DFT results

GGA-PBEsol gives the band of the antisymmetric N-H stretch of NH2 bonded to Hf and Si (one mode per cell) at the reacting site after the step N-H* + HfCl4 → N-HfCl3* + HCl on silicon (100)-(2×1) surface with one NH2 group and one hydrogen atom per dimer and the groups lined up on one side of the row (1.2 nm² cell) (remark: the product may have lower forms) an average interatomic distance in the bonds that stretch of 1.030 Å.